{"compound": "(100) surface of silicon, initially bare with p(2×2) buckled dimers, after addition of 10.2 chlorine atoms per square nanometer", "system": "one impact of a neutral 25 eV Ar atom, normal incidence, impact parameters 1.95 Å to Cl (1.1 Å deep) and 1.75 Å to Si (4.3 Å deep), slab at 0 K, depth measured from the topmost host atom, positive inward", "method": "r2SCAN molecular dynamics", "remark": "one trajectory, not a mean", "kinetic energy of the slab (at 452.4 fs) [eV]": 6.84, "kinetic energy of the slab (at 494.4 fs) [eV]": 7.21}
{"compound": "clean W(100)", "system": "one impact of a neutral 15 eV He atom, incidence: normal, impact parameters: 0.55 Å (first-layer W) and 1.49 Å (W, 1.5 Å deep), slab temperature: 0 K, depth origin: topmost host atom, positive downward", "method": "r2SCAN molecular dynamics", "remark": "one trajectory, not a mean", "kinetic energy of the slab (at 74.6 fs) [eV]": 0.21}